Calculated properties

| compound | space group | theory | magnetic moment [μB per atom] |
|---|---|---|---|
| Sr2MnPt3Sb4 | P-4m2 | r2SCAN | 0.4 |